Calculated properties

r2SCAN run on indium gallium aluminum arsenide (In2Ga2AlAs5) [#119], (100) facet, 4.1 Å thick film finished: γ_surf = 0.5 J m-2
PBEsol run on intermetallic PdNi [#156], (11-20) facet, 4.0 Å thick film finished: γ_surf = 2.1 J m-2
MS0 run on intermetallic Ti3MoIr [#63], (001) facet, 8.8 Å thick film (remark: doubtful: it includes the strain energy of another functional's geometry) finished: γ_surf = 2.4 J m-2
PBEsol run on α-Ti [P63/mmc], (10-11) surface, 11.0 Å film finished: γ_surf = 2.1 J m-2; vs experiment: Ti (P63/mmc): mean surface energy = 1.7 J/m²
r²SCAN+rVV10 run on PdNiF6 [R-3], (10-10) surface, 5.7 Å film (remark: doubtful: it includes the strain energy of another functional's geometry) finished: γ_surf = 1.3 J m-2
TM run on potassium calcium bromide (KCaBr3) [#148], (11-20) facet, 7.6 Å thick film (remark: doubtful: it includes the strain energy of another functional's geometry) finished: γ_surf = 0.2 J m-2
HSE06 run on Sr5Se4Te [I4/m], (100) surface, 5.0 Å film finished: γ_surf = 0.5 J m-2
r2SCAN run on intermetallic Sc6NiZn5 [#65], (010) facet, 6.9 Å thick film finished: γ_surf = 1.5 J m-2
HSEsol run on La2MnNiO6 [P21/c], (010) surface, 5.4 Å film (remark: doubtful: it includes the strain energy of another functional's geometry) finished: γ_surf = 1.4 J m-2
MS1 run on VNi3 [Pmmn], (100) surface, 8.1 Å film (remark: doubtful: it includes the strain energy of another functional's geometry) finished: γ_surf = 2.5 J m-2
SevenNet-l3i5+D3(BJ) (machine-learned potential) run on calcium cadmium oxide (Ca2CdO3) [#71], (001) facet, 20.0 Å thick film finished: γ_surf = 1.7 J m-2
HSE06 run on potassium lithium manganese chloride (KLiMnCl6) [#149], (11-20) facet, 9.3 Å thick film (remark: doubtful: the cell's symmetry or starting geometry may have kept it from a lower structure) finished: γ_surf = 0.3 J m-2
optB88-vdW run on Hf3N4 [R-3m], (10-11) surface, 14.6 Å film (remark: doubtful: it includes the strain energy of another functional's geometry) finished: γ_surf = 1.2 J m-2
SevenNet-l3i5 (machine-learned potential) run on Sc2C [P-3m1], (10-10) surface, 11.4 Å film finished: γ_surf = 1.1 J m-2
r2SCAN run on ThAsS [#129], (101) facet, 3.6 Å thick film finished: γ_surf = 0.9 J m-2
PBEsol run on Nb2Hf2CN3 [#10], (110) facet, 5.3 Å thick film finished: γ_surf = 2.2 J m-2
LDA run on Rh2O3(II)-type Ga2O3, (010) facet, 5.0 Å thick film (remark: doubtful: it includes the strain energy of another functional's geometry) finished: γ_surf = 1.7 J m-2
SCAN+rVV10 run on Nb5S2 [I4/mmm], (110) surface, 4.7 Å film (remark: doubtful: it includes the strain energy of another functional's geometry) finished: γ_surf = 1.8 J m-2
MACE-MPA-0 (machine-learned potential) run on InSb3Se6 [P21/m], (010) surface, 6.1 Å film finished: γ_surf = 0.3 J m-2
PET-OMAD-S (machine-learned potential) run on Pt2Pd8Bi [C2/m], (100) surface, 6.9 Å film finished: γ_surf = 2.1 J m-2
PBEsol run on IrSbP [#14], (010) facet, 6.2 Å thick film finished: γ_surf = 1.4 J m-2
r²SCAN+SOC run on intermetallic RhSn2 [#225], (110) facet, 11.2 Å thick film (remark: doubtful: it includes the strain energy of another functional's geometry) finished: γ_surf = 0.9 J m-2
PBEsol run on SrS3 [Aea2], (010) surface, 12.1 Å film finished: γ_surf = 0.3 J m-2
WC run on cobalt palladium silicide (Co2PdSi2) [#127], (100) facet, 9.9 Å thick film (remark: doubtful: it includes the strain energy of another functional's geometry) finished: γ_surf = 2.4 J m-2
MACE-MPA-0 (machine-learned potential) run on CoSb2O6 [#162], (11-20) facet, 10.4 Å thick film (remark: not the ground state) finished: γ_surf = 1.1 J m-2
HISS+SOC run on nickel gold tin antimonide (NiAuSnSb) [#156], (11-20) facet, 8.2 Å thick film (remark: doubtful: it includes the strain energy of another functional's geometry) finished: γ_surf = 0.9 J m-2
MACE-MPA-0 (machine-learned potential) run on CdHg2Se2Te [Cmc21], (110) surface, 13.2 Å film finished: γ_surf = 0.1 J m-2
rev-vdW-DF2 run on Ca2In [Pnma], (010) surface, 10.6 Å film (remark: doubtful: it includes the strain energy of another functional's geometry) finished: γ_surf = 0.8 J m-2
optB88-vdW run on intermetallic BaSrPt2Ga2 [#164], (11-20) facet, 4.4 Å thick film (remark: doubtful: it includes the strain energy of another functional's geometry) finished: γ_surf = 0.8 J m-2
HISS run on W6Ag [R-3], (10-10) surface, 10.3 Å film (remark: doubtful: it includes the strain energy of another functional's geometry) finished: γ_surf = 3.2 J m-2
TPSS run on AgRbH2Br4 [#23], (100) facet, 9.2 Å thick film (remark: doubtful: it includes the strain energy of another functional's geometry) finished: γ_surf = 0.2 J m-2
LDA run on chromium nitride (CrN) [#194], (11-20) facet, 4.0 Å thick film (remark: doubtful: it includes the strain energy of another functional's geometry) finished: γ_surf = 3.3 J m-2